DFT results

At the r2SCAN+rVV10 level, ZrCl4 on the unpassivated, Ti-terminated (111) surface of TiN (coverage 1.08 per nm², reacted: split into ZrCl2 (on Ti) and 2 × Cl (on Ti), 2 Zr-Cl bonds opened) (remark: this method missed its lab check; the slab's magnetism is unchecked; the slab's magnetism is probably much exaggerated; other products may be lower) shows a reactive adsorption energy from the gas (negative if exothermic) of -5.56 eV.

At the LC-ωPBE-D3(BJ)/SMD//B3LYP-D4 level, the aqueous cleavage of the Si-O bond of Si(OSiH3)(OH)2-OSiH3 (a cluster model of SiO2) by HF2⁻ with NH4⁺ (3 further explicit waters, etchant at 1 mol/L, its parts already together, associative path) (remark: this method missed its lab check; in ωB97M-V/SMD it lies below a neighboring minimum, so is no barrier from that side) shows a relative free energy of the second transition structure (H transfer) at 25 °C, with the sum of the isolated reactants set to zero of 40.6 kJ mol⁻¹ and a Gibbs free energy of TS3 (Si-O bond cleavage) relative to the separated reactants at 25 °C of 43.3 kJ mol⁻¹.

At the B2GP-PLYP-D3(BJ)//ωB97X-D3(BJ) level, the gas-phase dissociative ionization e⁻ + InMe2(SMe) → InMe2⁺ + SMe + 2 e⁻ (remark: not checked against measurements) shows a thermodynamic threshold energy at 0 K of 8.91 eV.

At the HSE06 on r2SCAN geometries level, an O atom (bonded to 3 In and 1 Zn; 3.80 Å from the defect) at interstitial H (charge +1; as a hydroxyl; nearest metals In at 2.4 Å, In at 2.6 Å, In at 2.8 Å, In at 2.9 Å and In at 3.4 Å) in amorphous In-Ga-Zn-O (In:Ga:Zn = 3:1:2) (remark: such values missed their lab check; a learned potential made the glass) shows a ¹⁷O quadrupolar coupling constant C_Q of 4.36 MHz.

At the r2SCAN+rVV10 level, a single copper adatom at an A-type step, with its square microfacet, on Ru(0001) (remark: this method missed its lab check on barriers; the slab's magnetism may be an artefact) shows an activation energy for adatom hopping on the upper terrace of 0.125 eV, an energy barrier for hops parallel to the step, at its lower edge of 0.538 eV, an energy barrier for an adatom at the upper step edge to hop down to the lower terrace of 0.458 eV and an Ehrlich-Schwoebel (ES) barrier, hopping mechanism, as descent saddle minus terrace saddle of 0.422 eV.

At the transition-state theory on PBE0-D3(BJ) with Lindemann falloff level, the gas-phase reaction SiF(CH3)3 → Si(CH2)(CH3)2 + HF (remark: the same calculation in ωB97M-V missed its lab check on main-group rates; the saddle lies below the separated products) shows a log₁₀ of the unimolecular rate constant k_uni (s⁻¹) at 300 °C in 100 Pa of N2 of -16.5.

At the r2SCAN+rVV10 level, Li/Sc co-substituted wurtzite ZnO with cation-site fractions of 25% Li and 25% Sc (fully relaxed Zn24Li12Sc12O48 supercell, one special quasi-random structure) shows an effective coordination number of O of 4.0 and a mean bond length of oxygen atoms of 1.997 angstrom.

At the r2SCAN-D4//ωB97X-D3(BJ) level, the gas-phase dissociative ionization e⁻ + PhNHMe → C6H6N⁺ (SMILES [NH]c1ccccc1) + CH3 + 2 e⁻ (parent molecule: N-methylaniline) shows a thermodynamic threshold energy at 0 K of 10.91 eV.

At the PBEsol on HSE06 geometries level, V_N in wurtzite AlN (space group P6_3mc, hexagonal) (charge 0, spin 1/2, about Cs symmetry, nucleus: Al with 4 N at 1.88 to 1.90 Å, 5.89 Å from the atom with the most spin, mean of 2 alike) shows an e²qQ/h of ²⁷Al of 1.93 MHz and a net unpaired spin inside the atomic Voronoi polyhedron of 0.007 electrons.

At the r2SCAN + SOC + Boltzmann transport with a constant mean free path level, padmaite (BiPdSe) (r2SCAN-optimized geometry) (remark: the same calculation in r2SCAN missed its lab check; the mean Hall coefficient's sign depends on the scattering that is assumed) shows an initial slope dρ_H/dB of the ordinary Hall resistivity at 295 K (negative if electron-like) of 5.92 ×10⁻¹⁰ m³/C.

At the HSE level, CsCl-type PdBe (r2SCAN-optimized geometry) (remark: the lattice has imaginary phonons at 295 K in one or more functionals) shows a G/A (ballistic) across (001) of 0.900 ×10¹⁵ S/m², a G/A (ballistic) across (110) of 0.875 ×10¹⁵ S/m² and a G/A (ballistic) across (111) of 0.900 ×10¹⁵ S/m².

According to ωB97M-V/SMD//B3LYP-D4, the second intermediate in the aqueous cleavage of the Si-Si bond of Si(SiH3)(SnH3)(OH)-SiH3 (a cluster model of SiGeSn) by OH⁻ (3 further explicit waters, etchant at 1 mol/L, associative path; at this point: with the bond broken and a new group on the center) has an IAO net charge q(Si) of the central atom of 1.00 e and an IAO-derived partial atomic charge on the Si being displaced of -0.24 e.

According to PBEsol + defect scattering theory, off-center F on the Ni site in orthorhombic Ni2Si (space group Pnma, orthorhombic) (Wyckoff 4c site of Ni, shortest interatomic distance 2.32 Å (to Si)) (remark: not checked against measurements) has a direction-averaged residual resistivity per atomic percent in the dilute limit of 20.7 μΩ cm per at.%.

According to HSE06//r2SCAN+rVV10, an otherwise bare In2O3(111) slab in the bixbyite structure carrying 10.1 adsorbed HCl per nm² (surface unit cell of 1.78 nm²) (remark: a rebuilt layer, which a real surface needn't reach) has a valence band maximum of the slab's upper half relative to vacuum of -8.49 eV and a lowest unoccupied eigenvalue of the upper half of the slab, aligned to the vacuum level of -5.40 eV.

At the RPBE//rev-vdW-DF2 level, the (111) surface plane of orthorhombic RhSi (space group Pnma, orthorhombic) (outer planes as cut: Rh/Si2/Rh/Si at depths of 0.0/0.1/0.3/0.4 Å, axes: 5.6 × 3.1 × 6.4 Å) (remark: not checked against measurements) shows a surface energy σ of 1.83 J m-2.

At the r2SCAN+rVV10 level, a gain peak (mostly the Si-H stretch of SiH2 bonded to two Si) in the infrared difference spectrum (after less before, reacting groups only, field normal to the surface, 20 cm-1 line width) of the step Si2H6(g) → Si2H5* + H* (at the two atoms of one dimer (bare Si and bare Si)) on bare Si(001)-2×1 (2.4 nm² supercell) (remark: the product may have lower forms) shows a harmonic frequency of 2178 cm⁻¹.

At the HSE06 on r2SCAN+rVV10 geometries level, La-doped wurtzite AlN with La on 16.7% of cation sites ((0001) layer, -3% biaxial strain, one quasi-random Al40La8N48 structure, lowest polarization-inversion path found with no constraint on the path, 48 formula units) (remark: not checked against measurements) shows an energy barrier for polarization reversal of 49.6 meV per formula unit.

According to r2SCAN with HSE06 band edges, H_Si in FeSi-type RuSi (space group P2_13, cubic) (remark: an unsure finite-size correction; spin-orbit coupling matters here, and is left out; may be too deep; a charge may not be stable; a less sure level; this method missed its lab check) has a (-2/-3) charge transition level above the VBM of 0.51 eV and a (-2/-3) charge transition level below the CBM of 0.23 eV.

According to r²SCAN, an O atom (bonded to 2 In, 1 Ga and 1 Zn; 3.58 Å from the defect) at interstitial H (charge +1; as a hydroxyl; nearest metals Ga at 2.3 Å, Zn at 2.5 Å, In at 2.6 Å, In at 2.9 Å and Ga at 2.9 Å) in amorphous In-Ga-Zn oxide (In:Ga:Zn = 1:3:6) (remark: such values missed their lab check; a learned potential made the glass) has a ¹⁷O quadrupolar coupling constant C_Q of -3.34 MHz and an asymmetry parameter of the nuclear quadrupole interaction of 0.20.

According to B2GP-PLYP-D3(BJ)//ωB97X-D3(BJ), gaseous Sc(OMe) (name: methoxoscandium) (remark: not checked against measurements) has a vertical electron detachment energy of the anion of 0.54 eV.

At the r2SCAN+rVV10 level, the reaction HfCp(NMe2)3 → Hf(C5H5)(NMe2)2* + NMe2* (HfCp(NMe2)3 = (cyclopentadienyl)tris(dimethylamido)hafnium) at a full inhibitor layer of ethanol (bound by EtOH → C2H5O* + ½ H2; 6.7 per nm²) on bare W(110) (1.48 nm² cell) (remark: not checked against measurements; from a constrained structure, not a true saddle; the inhibitors move aside, over an unknown barrier) shows a ΔETS (vs. separated reactants) of 4.43 eV, an activation energy from the adsorbed state of 5.20 eV and a shift of the transition-state energy by the inhibitor, inhibited less uninhibited surface, each at its best site of 7.40 eV.

According to r²SCAN, ullmannite-type PdSbS (space group P2_13, cubic) (r2SCAN-optimized geometry) has a ρλ at constant λ of 34.4 ×10⁻¹⁶ Ω m².

According to DFT-LDA, Y-doped wurtzite AlN with Y on 33.3% of cation sites ((0001) monodomain film, in-plane biaxial strain +1%, a single quasi-random Al32Y16N48 configuration) (remark: the same calculation in r2SCAN+rVV10 missed its lab check) has a clamped-film piezoelectric coefficient d33,f along the film normal of 11.92 pm/V.

At the r²SCAN level, a Σ = 13 (320)[001] symmetrical tilt grain boundary decorated with sulfur in face-centred cubic Cu (substitutional at Cu site, 4.34 solute atoms/nm²) (remark: the solute changed the boundary's structure) shows a minimum S-Cu distance of 2.22 angstrom, a Bader partial charge on the S solute of -0.80 e and a dilation normal to the GB plane relative to the clean GB of 0.05 angstrom.

According to r2SCAN on r2SCAN+rVV10 geometries, an N atom (in C2H6NSi; bonded to 2 C and Si; accepting an H bond from O) of the adsorbed product of the step O-SiH(NMe2)2* → O-SiH(NMeCH2)* + HNMe2 (earlier: SiH(NMe2)3 binds at O-H and loses NMe2 as HNMe2) on silanol-terminated SiO2 (α-cristobalite, (101) face) with 4.9 single ≡Si–OH sites per nm² (coverage = 0.61/nm2) (remark: the product may have lower forms) has a ground-state partial charge on N from Bader analysis of -1.43 e, a q_Bader(N) with the core hole (hole charge included) of -1.25 e and an adsorbate's uptake of Bader electrons in response to core ionisation (overstates the charge transfer) of 0.15.

At the PBE0-D3(BJ)//ωB97X-D3(BJ) level, gaseous BClI (name: chloroiodoboron) (remark: not checked against measurements) shows a vertical ionisation energy (VIE) of 8.33 eV, an EA_v of 0.74 eV, an adiabatic electron affinity of 1.51 eV and a vertical electron detachment energy of the anion of 2.39 eV.

According to ωB97M-V//ωB97X-D3(BJ), gaseous IrI3 (name: iridium triiodide) (remark: a ground state's spin is unsure) has a ground state multiplicity M of 1.

According to HSE06-D3(BJ)//r2SCAN+rVV10, the reaction ScCl* + F* + HCl(g) → ScCl2* + HF(g) at a top Sc atom (originally bonded to 6 F) on ScF3(100) (6-fold coordinated site) (surface unit cell of 1.62 nm²) (remark: not checked against measurements) has an energy change on ligand uptake of 0.08 eV.

At the r2SCAN+rVV10 level, NH3 adsorbed on a bare anatase TiO2(001) slab (molecularly adsorbed at 0.78 per nm²) (remark: the real surface's reconstruction is left out; a bond of the surface opens) shows an E_def,surf of 0.58 eV, a molecular deformation energy on adsorption of 0.06 eV, an adsorbate-surface interaction energy relative to the deformed fragments of -2.39 eV, a ΔEc,nl on adsorption (nonlocal dispersion term) of -0.08 eV, a ΔZPE of adsorption of 0.10 eV and a highest harmonic ν̃ of the adsorbate of 3565 cm⁻¹.

According to r2SCAN with HSE06 band edges, Cr_Hf in polar orthorhombic HfO2 (space group Pca2_1, orthorhombic) (remark: less sure for a partly filled d or f shell; the host's gap may be too narrow; this method missed its lab check) has a (-1/-2) charge transition level above the VBM of 4.48 eV and a (-1/-2) charge transition level below the CBM of 1.61 eV.

According to r2SCAN+rVV10, one Ne atom in amorphous-phase Si2N2O (energetically preferred site in one glass model, centered 2.73 Å from the nearest atom of the unperturbed network, closest approach Ne–N at 2.76 Å, guest at rest) (remark: a learned potential made the glass) has a highest harmonic vibrational wavenumber of the guest in the rigid glass of 160 cm⁻¹, a 2nd largest harmonic wavenumber of the guest species with the host immobilized of 100 cm⁻¹ and a 3rd largest harmonic wavenumber of the guest species with the host immobilized of 50 cm⁻¹.

According to r²SCAN, N_i in orthorhombic TiSi2 (space group Fddd, orthorhombic) (lowest-energy site, N coordinated by 2 Si and 1 Ti, relative to gas-phase N2) (remark: not checked against measurements) has a solution energy E_sol excluding zero-point energy of 0.57 eV and a solution energy E_sol including zero-point energy of 0.60 eV.